Simulation summary

Compound; Space group; Case; Method; Remark; Result; experiment
NaFe₂BiO₆; R3; ferromagnetic configuration; HSE06; -; largest single-site spin moment (m_max) 3.985 Bohr magnetons; -
MnZnCr₃AlSe₈; R3m; -; PBEsol; -; largest single-site spin moment (m_max) 4.076 Bohr magnetons; -
Rb₂MnBr₄; Fmmm; [001] axis strained uniaxially by +1%; BLYP; -; largest single-site spin moment (m_max) 4.464 Bohr magnetons; -
VPtS₄; Cm; UUD spin structure; TASK; -; largest single-site spin moment (m_max) 1.319 Bohr magnetons; -
RuAg₂Cu₃; P3m1; -; r2SCAN-L; doubtful; largest single-site spin moment (m_max) 0.840 Bohr magnetons; -
La₆IrO₁₂; R3̄; ε_biax = +3% in the (0001) plane, all other strains zero; HSE06; -; "largest single-site spin moment (m_max) 1.751 Bohr magnetons; median optical transition energy E_med 8.144 eV"; -
TiRhCoGe; R3m; +1.6% biaxial strain in the (0001) plane; PBEsol; -; "largest single-site spin moment (m_max) 1.179 Bohr magnetons; total energy per atom referenced to zero strain 7.018 meV atom⁻¹; mean in-plane stress σ_∥ (positive = tensile) 5.449 GPa"; -
ErSeBr; Pmmn; -; HSE06+D3(BJ); not the ground state; largest single-site spin moment (m_max) 2.961 Bohr magnetons; -
BaIrRhO6; P-31m; -; HSE06; -; largest single-site spin moment (m_max) 0.043 Bohr magnetons; -
NiTiO₃; Pnma; -; HSE06; -; largest single-site spin moment (m_max) 1.726 Bohr magnetons; NiTiO3 (R-3): ordered moment = 2.3 μB (for Ni, neutron diffraction)
NiCu2Mn2O6; R3; -; r2SCAN; -; largest single-site spin moment (m_max) 2.990 Bohr magnetons; -
CoFeBi₂O₈; Cmmm; P = 1.5 GPa; HSE06; -; largest single-site spin moment (m_max) 2.484 Bohr magnetons; -